Calculated properties

[ωB97M-V//ωB97X-D3(BJ)] gaseous Pt(CO)2(py), name: dicarbonyl(pyridine)platinum: C(2p) character of the attached electron's orbital after anion fragmentation = 64 %, O(2p) character of the attached electron's orbital after anion fragmentation = 23 %, excess-electron orbital weight outside the occupied shells of the isolated atoms (dissociated anion) = 12 %, RMS radius of the excess-electron orbital in the fragmented anion = 2.4 angstrom